DFT results

| formula | space group | system | theory | instantaneous local magnetic moment along one axis from DMFT on the frontier bands [μ_B] |
|---|---|---|---|---|
| vanadyl molybdate | P4/nmm | bands: r2scan, kelvin: 600 | r2SCAN+DMFT on the frontier bands at 600 K | 0.99 |